Calculated properties

RPBE predicts that atomic Br adsorbed on Ir(111), with a quarter layer of O in fcc hollows (2×2) (adsorbate surface density 0.98 × 10¹⁸ m⁻²) has a length of the shortest adsorbate-to-surface Br-Ir bond of 2.47 angstrom.